Calculated properties

compound	space group	theory	magnetic moment [Bohr magnetons per atom]
W7Si3	R-3m	r2SCAN	0.00
Ti2GeO2	C2/m	PBEsol	0.00